{"formula": "Zn₃TiZr₂", "sg": "P4/mmm, tetragonal", "case": "(101) face, t_film = 6.1 Å", "xc": "r²SCAN+SOC", "workfunction [eV]": 3.79}
{"formula": "L12 Pd₃Cr", "case": "cobalt substitutional on chromium, sublattice concentration 1/8", "xc": "DFT-r2SCAN", "density of states within about 0.4 eV of the Fermi energy [states/eV per atom]": 1.044, "degree of spin polarisation around EF [%]": 8.99, "largest local magnetic moment (spin contribution) [Bohr magnetons]": 3.559}